DFT results

According to DFT (r2SCAN), the CaBe3O4 (20-23) surface (P-62c) has a surface formation energy of 1.13 J m-2.

At the DFT (r2SCAN) level, CoZn (P4/mmm) shows a crystal density of 8.56 g/cm^3, a decomposition energy (negative if stable) of 70 meV atom⁻¹, an atomisation energy per atom of 3.07 eV per atom and a N(EF) of 0.57 per eV per atom.

According to DFT (r2SCAN), NaSiB3 (R-3m) has a magnetization M of 0.00 Bohr magnetons per atom.

According to DFT (r2SCAN), NiSc2Ti3N6 (C2/m) has a bulk modulus B of 230 GPa.

According to DFT (r2SCAN), Zr3PtB3 (P2/m) has an atomic volume of 13.8 A^3/atom.

According to DFT (r2SCAN), GdIrO3 (Pnma) has a formation enthalpy of -2.21 eV per atom.

According to r²SCAN+DMFT at 600 K, Mg4VO5 (I4/m) (double counting: following, bands: r2scan, kelvin: 600) has a spectral weight on magnetic ions normalised to the total at the poorer edge of the DMFT energy gap, assigned 0 if there is no gap or a broad band sets it of 0.00 %.

At the DFT (r2SCAN) level, ReMnGe2 (P21/m) (remark: the magnetic order is undecided) shows a highest magnetic moment on any atom of 3.45 Bohr magnetons, a magnetization of 0.00 T, a spin polarization ratio at the Fermi energy (absolute value) of 0.00 % and a ferromagnetic stabilization energy relative to the lowest competing magnetic order of -3 meV per magnetic atom.

At the r²SCAN+rVV10 level, VCu2Bi (Pmm2) (remark: the magnetic order is undecided) shows a highest magnetic moment on any atom of 1.86 Bohr magnetons, a magnetization of 0.00 T and a spin polarization ratio at the Fermi energy (absolute value) of 1 %.

According to PBEsol+DMFT at 600 K with a fixed double counting, La2Fe3Si4 (Cmcm) (double counting: fixed, bands: pbesol, kelvin: 600) has a spectral weight on magnetic ions normalised to the total at the poorer edge of the DMFT energy gap, assigned 0 if there is no gap or a broad band sets it of 0.00 %.

At the r²SCAN+U level, NaYCoWO6 (P21) shows a formation enthalpy of -2.54 eV per atom.

At the DFT (r2SCAN) level, NaCa2Se (P4/nmm) shows a magnetization M of 0.00 Bohr magnetons per atom.

According to DFT (r2SCAN), Ta3WMo (C2/m) has an atomic volume of 17.0 A^3/atom.

At the DFT (r2SCAN) level, Hf2Ni5N (P21/m) (remark: the magnetic order is undecided) shows a highest magnetic moment on any atom of 0.79 Bohr magnetons, a magnetization of 0.00 T, a spin polarization ratio at the Fermi energy (absolute value) of 0.00 % and a ferromagnetic stabilization energy relative to the lowest competing magnetic order of -1 meV per magnetic atom.

According to DFT (PBEsol), Co3Cu5 (P4/mmm) has a shear modulus of 73 GPa and a Young's modulus of 193 GPa.

At the DFT (r2SCAN) level, Nb2MoO6 (P21/c) shows a formation enthalpy of -2.54 eV per atom.